Task: estimate the r²SCAN result for a Ge-for-As substitution (GeAs) in ScAsO3 in #160 (1 out of 7).
Answer: lattice constant a 5.763 Å, c-axis lattice parameter 7.648 Å, mean dopant–neighbour distance over the 3 closest atoms 1.813 Å and change in average atomic volume 0.322 %

Task: estimate the r²SCAN result for C substituting for B in La2Pd6B in R-3m (1 in 4).
Answer: lattice constant a 5.931 Å, c-axis lattice parameter 15.46 Å, mean dopant–neighbour distance over the 6 closest atoms 2.168 Å and change in average atomic volume -0.148 %

Task: estimate the r²SCAN result for a Te-for-S substitution (TeS) (site 4 of 4) in CdZn5S6 in #146 (1 out of 12).
Answer: lattice constant a 6.762 Å, c-axis lattice parameter 19.23 Å, mean dopant–neighbour distance over the 4 closest atoms 2.592 Å and change in average atomic volume 3.350 %

Q: What does HSE give for KYRuH6 in #216?
A: The lattice constant a is 7.272 Å.

Q: What does r²SCAN give for zinc-blende beryllium selenide?
A: The lattice constant a is 5.168 Å, the volumetric mass density is 4.235 g/cm3, the mean nearest-neighbour (NN) spacing is 2.238 Å and the mean bond length at the Be site for 4-fold coordination is 2.238 Å.
In the lab, BeSe (F-43m) shows a = 5.139 Å (sphalerite, 298 K) and a density of 4.315 g/cm³ (sphalerite).

Task: estimate the r²SCAN result for In2NAs in P1.
Answer: lattice constant a 3.865 Å, b lattice parameter 6.380 Å and c-axis lattice parameter 10.48 Å

Task: estimate the r²SCAN result for a Se-for-O substitution (SeO) (site 2 of 3) in Sr4Fe4O11 in #65 (1 out of 22) (remark: not the ground state).
Answer: lattice constant a 8.022 Å, b lattice parameter 11.01 Å, c-axis lattice parameter 5.483 Å, mean dopant–neighbour distance over the 2 closest atoms 2.261 Å and change in average atomic volume 5.673 %

Task: estimate the r²SCAN result for Cd7ZnO8 in #123.
Answer: lattice constant a 4.687 Å and c-axis lattice parameter 9.334 Å